First-principles data

Q: What does r2SCAN meta-GGA give for ordered PbSe$_{0.5}$Te$_{0.5}$ (P4/mmm, tetragonal)?
A: The relative energy vs. Imma ordering is 13.71 meV/atom.